First-principles data

VIrCo [P63/mmc] by SG4 (remark: without LO-TO splitting) => top zone-centre optical mode 311 cm⁻¹